compound & space group & system & method & remark & result \\
\hline
reaction SiH2* → SiH* + H* on Si-terminated ZrSi2(021) (axes c < a < b) & - & - & harmonic transition-state theory on rev-vdW-DF2 & this method missed its lab check on barriers & log10 k$_{fwd}$ (s⁻¹) at 200 °C 10.9; log10 k$_{fwd}$ (s⁻¹) at 300 °C 11.3; log10 k$_{fwd}$ (s⁻¹) at 400 °C 11.6; log10 of the reverse rate constant in s⁻¹ at 300 °C, per site at unit coverages 6.7 \\
Ta$_{4}$N$_{5}$ in the amorphous state & - & without spin & r²SCAN & not checked against measurements; a learned potential made the glass; rough, from one cell & bulk modulus 240 GPa \\
gaseous Ti(C5Me5)H3 & - & - & PBE0-D3(BJ) & - & μ 2.82 D; E(HOMO) -6.82 eV; theoretical energy difference between the LUMO and the HOMO 5.21 eV; E$_{ZPE}$ 632.8 kJ/mol; S°(298 K) 473 J/(mol K); harmonic vibrational frequency of the most intense IR band 1661 1/cm \\
Ge & - & magnesium diffusing interstitially, path: the lowest for long-range travel, charge +2 & r²SCAN & this method missed its lab check & migration barrier at a hydrostatic volumetric strain of -1.5% 0.817 eV; migration barrier at a hydrostatic volumetric strain of +1.5% 0.744 eV; lowest migration barrier over all orientations under -2% biaxial strain in the (001) plane 0.842 eV; lowest migration barrier over all orientations under +2% biaxial strain in the (001) plane 0.716 eV; migration energy at -1% strain under uniaxial stress along [110], most favorable orientation 0.778 eV; migration energy at +1% strain under uniaxial stress along [110], most favorable orientation 0.749 eV \\
first transition state in the aqueous cleavage of the Si-H bond of Si(SiH3)(OH)2-H (a cluster model of silicon) by HF2⁻ & - & 3 further explicit waters, etchant at 1 mol/L, associative path; at this point: Si-F forms & B3LYP-D4/C-PCM & - & silicon–hydrogen separation along the bond to the leaving group 1.477 Å; absolute value of the imaginary frequency 69 1/cm; incipient Si–F bond length 2.519 Å; angle θ between the incipient bond and the bond to the leaving group (LG) 79 deg \\
gas-phase reaction BiH2(NHtBu) → BiH2(NH2) + Me2C=CH2 & - & - & ωB97M-V//PBE0-D3(BJ) & not checked against measurements & one-step enthalpic barrier at 298 K 262.0 kJ/mol; ΔG‡ (298 K, 1 bar), one step 260 kJ/mol; ΔG‡ (500 K, 1 bar), one step 260 kJ/mol; ΔG‡ (700 K, 1 bar), one step 260 kJ/mol \\
hexagonal CdS & P6$_{3}$mc & intrinsic I$_{2}$ fault on the (0001) plane & LDA on r2SCAN geometries & - & fault-induced potential step ΔV (electron potential energy), crossing towards the cation face -0.061 eV \\
Mn at the coincidence interface of Rh(111) with Si-terminated 3C-SiC(111) & - & substituting for Rh 1.0 Å from the interface plane, one solute atom per 0.75 nm², matched at 4:3 surface cells, rotated by 30°, SiC strained by 0.7% and 0.7% & r²SCAN & not checked against measurements; an idealized interface, with no sites tried inside the SiC & E$_{seg}$ relative to a substitutional site in bulk Rh (negative if bound) -0.18 eV \\
isolated neutral Sc–Re atom pair & - & lowest electronic state found, positive if the Re end is positive & scalar-relativistic r2SCAN & - & dipole moment μ at an interatomic distance of 0.7 Å -1.20 D; dipole moment μ at an interatomic distance of 0.8 Å -0.41 D; dipole moment μ at an interatomic distance of 0.9 Å 0.44 D; dipole moment μ at an interatomic distance of 1 Å 0.78 D; dipole moment μ at an interatomic distance of 1.1 Å 0.59 D; dipole moment μ at an interatomic distance of 1.2 Å 0.12 D \\
CH$_{3}$ transfer from adsorbed Al(Me-amd)(CH$_{3}$) to the Al/Ni-terminated NiAl(110) surface to form adsorbed Al(Me-amd) & - & Me-amd: N,N'-dimethylacetamidinate & rev-vdW-DF2 & this method missed its lab check & E$_{a}$ from the adsorbed reactant 0.86 eV \\
EtOH adsorbed on bare TiN(100) & - & coverage 0.86 per nm², intact & vdW-DF2 & the same calculation in r2SCAN+rVV10 missed its lab check & E$_{ad}$ (negative values indicate attraction to the surface) -0.73 eV \\
amorphous In-Ga-Zn oxide (In:Ga:Zn = 10:1:1) & - & In atom (bonded to 5 O at 2.04 to 2.38 Å), defect-free, quenched sample 4 & r2SCAN with semicore states & such values missed their lab check, which had only other elements; a learned potential made the glass & ¹¹⁵In quadrupolar coupling constant C_Q -336 MHz \\
intact O$_{2}$ molecule in the interstitial space of amorphous In–Ga–Zn oxide (In/Ga/Zn = 1/3/6) & - & at a site beside a void where it rests at charge 0 as a triplet O2 molecule, with O bonded to no metal, and O bonded to no metal & DD-PBE0 & a learned potential made the glass; not checked against measurements, and a related check on crystals missed; one site in one model & (-1/0) defect level below the bottom of the conduction band 1.56 eV \\
the reaction CoH(PF3)4(g) + Al(C2H5)3(g) → CoAl(s) + 4 PF3(g) + 3 C2H4(g) + 2 H2(g) & - & - & ωB97M-V with measured sublimation enthalpies and rev-vdW-DF2's formation energy of the solid & this method missed its lab check & heat of reaction at 298 K (ΔH) 2.13 eV \\
N2 adsorbed on Ni(111) & - & - & detailed balance with unit sticking on rev-vdW-DF2 & this method missed its lab check on binding energies & log10(k$_{d}$/s⁻¹) for desorption at 200 °C 10.0; log10(k$_{d}$/s⁻¹) for desorption at 300 °C 10.9; log10(k$_{d}$/s⁻¹) for desorption at 400 °C 11.4 \\
free-standing (0001) film of 4 cation layers cut from hexagonal (P-3m1) La2O3 & - & indexed on a 3.9 × 3.9 × 6.1 Å cell, bare & r2SCAN+rVV10 & not checked against measurements & surface stress component parallel to the 3.93 Å lattice vector (positive = tensile) 3.04 N/m; surface stress σ$_{s}$ perpendicular to the 3.93 Å cell vector (negative if compressive) 3.03 N/m; shear surface stress abs(f$_{12}$) (axis 1 along the 3.93 Å lattice vector) 0.00 N/m \\
α-quartz SiO2 & P3221 & interstitial Cu, net spin 0 μB at charge +1 and 1 μB at charge 0 & r²SCAN & one charge is never the lowest (negative U); one vibration describes it poorly; such values missed their lab check & Huang–Rhys factor S for relaxation in charge state +1 from the geometry of charge state 0 130; 1D effective phonon energy ħΩ, charge +1, +1/0 CCD 20 meV; 1D effective phonon energy ħΩ, charge 0, +1/0 CCD 17 meV; FWHM at 0 K of the luminescence from hole capture by a centre of charge 0 0.61 eV \\
MgO & - & substitutional boron on the oxygen site, charge +3, B relaxed off the site, like an interstitial beside a vacancy, no free-carrier scattering, 1e20 defects/cm³ & PBEsol (partly with r2SCAN force constants) + T-matrix and Boltzmann transport & the same calculation in r2SCAN missed its lab check on dopants that give free carriers; the defect's scattering is probably a little low & κ$_{L}$ reduction at room temperature 37 %; 300 K thermal resistivity rise due to defects 11 m K/kW \\
Al3Sc & Pm-3m & F trapped at a vacancy of Al, F next to 1 Al and 2 Sc & r²SCAN & - & q$_{Bader}$(F) -0.97 e; F Bader volume 12.0 Å³ \\
pristine Mo(110) & - & bis(acetylacetonato)dioxomolybdenum adsorbed on a full inhibitor layer of acetic acid (bound by AcOH → C2H3O* + O* + ½ H2; 3.9 per nm²), less one molecule per cell,, 1.54 nm² cell & transition-state theory on rev-vdW-DF2//r2SCAN+rVV10 & not checked against measurements; with estimated vibrations & Arrhenius E$_{des}$ for intact molecular desorption at 250 °C 2.99 eV; log10 k$_{des}$ (k$_{des}$ in s⁻¹) for desorption of the intact molecule at 150 °C -13.5; log10 k$_{des}$ (k$_{des}$ in s⁻¹) for desorption of the intact molecule at 250 °C -6.6; log10 k$_{des}$ (k$_{des}$ in s⁻¹) for desorption of the intact molecule at 350 °C -2.0 \\
equilibrium [PtCl₂(H₂O)₂](aq) + Cl⁻(aq) ⇌ [PtCl₃(H₂O)]⁻(aq) + H₂O & - & - & PBE0-D3(BJ)/SMD//B3LYP-D4 with no outer waters & the same calculation in ωB97M-V/SMD missed its lab check; the method's mean absolute error on like measurements is 8.8 log units & decadic logarithm of the complexation constant at 25 °C 11.9 \\
clean β-Ga$_{2}$O$_{3}$(010) & - & ligand transfer O* + CCl4 → O-CCl3* + Cl*, which hands Cl to a top Ga atom (originally bonded to 3 O), 1.37 nm² cell & transition-state theory on r2SCAN+rVV10 & not checked against measurements; its electronic state is in doubt; the path was followed in a higher electronic state; the surface is metastable, as it has a lower form & log10 of the rate constant (s⁻¹) from the adsorbed state at 150 °C 7.8; log10 of the rate constant (s⁻¹) from the adsorbed state at 250 °C 8.8; log10 of the rate constant (s⁻¹) from the adsorbed state at 350 °C 9.4 \\
single Ru adatom at the triangular-microfacet B-type step edge of Ru(0001), Sb-substituted at every third edge site & - & - & r2SCAN+rVV10 & this method missed its lab check on barriers; the adatom is metastable, as it's lower once it enters or rearranges the surface; it may sink or react before it hops; the program warned about an electronic state; functionals disagree on its spin; the slab's magnetism may be an artefact; the added element's arrangement is assumed & upper-terrace diffusion barrier (hopping) 0.641 eV; edge-diffusion activation barrier at the lower step edge (hop mechanism) 0.934 eV; E$_{a}$ for step descent by hopping (initial state at the upper step edge) 0.742 eV; Ehrlich–Schwoebel barrier for hopping (step-descent saddle energy minus terrace saddle energy) 0.545 eV; E$_{a}$ for step descent by exchange (initial state at the upper step edge) 0.568 eV; saddle-point energy for step descent by exchange relative to the terrace-diffusion saddle point 0.371 eV \\
non-crystalline In–Ga–Zn oxide with [In]:[Ga]:[Zn] = 1:3:2 & - & O atom (of a hydroxyl; neighbours Ga at 1.88 Å (which has 4 O), Zn at 1.97 Å (4 O), Zn at 2.39 Å (5 O); H at 0.981 Å; 0.98 Å from the defect) at interstitial H (charge +1; as a hydroxyl; nearest metals Ga at 2.3 Å, Zn at 2.4 Å, Zn at 2.7 Å, Zn at 2.7 Å and Ga at 3.2 Å) & r2SCAN with a full core hole & such values missed their lab check; a learned potential made the glass & O K-edge onset energy relative to that of the same atom in the defect-free cell 2.15 eV; centre-of-gravity shift of the O K-edge absorption spectrum with respect to the same atom in the defect-free cell 0.78 eV \\
the gas-phase dissociation RhCp(NMe3)⁻ → Rh(NMe3)⁻ + Cp & - & - & ωB97M-V//ωB97X-D3(BJ) & not checked against measurements; a ground state's spin is unsure; the ion is at best metastable; a dipole-bound anion wouldn't show in this basis & dissociation energy D_0 3.30 eV \\
H-free a-SiO_xC_y with 9 at.% C (cell composition Si$_{42}$C$_{10}$O$_{64}$) & - & one NH3 molecule, at one cell's bottleneck, in a ring of 14 Si, 2 C and 12 O atoms, centred 2.97 Å from the nearest atom of the undisturbed glass, closest contact H to O 2.45 Å & r2SCAN+rVV10 & the glass is a bond-switching model; for the intact gas, which may also react with the glass; a lower path may be missing & length of the diffusive jump over the energy barrier 3.8 Å; maximum net displacement of a glass atom in the jump over the barrier 0.3 Å; single-hop migration barrier from the shallower site (coarser settings) 0.46 eV; single-hop migration barrier from the deeper site (coarser settings) 0.53 eV \\
cluster of 6 Bi atoms on Ti(0001) & - & lowest form found, unreacted with the surface & r2SCAN+rVV10 & this method missed its lab check; a larger cell may hold a lower, longer shape; the slab's magnetism may be an artefact & energy per atom to break the cluster up completely into isolated adatoms on the surface -0.05 eV; energy required to detach a single atom from the cluster onto the bare surface as an isolated adatom -0.26 eV; mean adsorption energy per atom relative to free atoms (positive = exothermic) 4.04 eV \\
reaction Rh(C2H4)2(Cp)* + O* → Rh(C2H4)2* + cyclo[CH(O)CHCHCHCH]* on Rh(111) & - & - & optB88-vdW//rev-vdW-DF2 & the same calculation in rev-vdW-DF2 missed its lab check; the barrier may be too low, as DFT didn't follow the whole path; a lower minimum lies just before the saddle; only an estimate, as no saddle converged & E$_{TS}$ − E$_{IS}$, with the reactants adsorbed separately as the initial state 0.81 eV \\
orthorhombic MoN & Pnma & substitutional nickel on the nitrogen site, rich limits set by the pure elements or spontaneous vacancies, ignoring other compounds & PBEsol on r2SCAN geometries & not checked against measurements; the perfect host can distort, which makes this less sure & dissolution energy of Ni from bulk Ni (Mo-rich) 2.66 eV; dissolution energy of Ni from bulk Ni (N-rich) 3.73 eV \\
reaction Ir(MeCp)(cod)(g) + 9/4 CH3OH(g) → Ir(s) + 7 C2H4(g) + 9/4 CO(g) & - & cod: 1,5-cyclooctadiene & RPBE//rev-vdW-DF2 & this method missed its lab check, putting depositions too far uphill & electronic reaction energy ΔE$_{r}$ 3.35 eV; reaction free energy at 200 °C with each gas at 1 bar -2.19 eV; reaction free energy at 300 °C with each gas at 1 bar -3.22 eV; reaction free energy at 400 °C with each gas at 1 bar -4.23 eV \\
gas-phase reaction WBr5 + H2 → WHBr4 + HBr & - & - & ωB97M(2)//PBE0-D3(BJ) & not checked against measurements; spin-orbit coupling is treated only roughly & reaction enthalpy at 298 K 82.6 kJ/mol \\
parallel bilayer of CdI2-type CaCl2 on InSe in AbbA AbC stacking & - & sites lettered from the bottom, anions in capitals, strained to a common lattice & rev-vdW-DF2 & not checked against measurements & out-of-plane potential difference (top minus bottom, in vacuum) 71.3 mV \\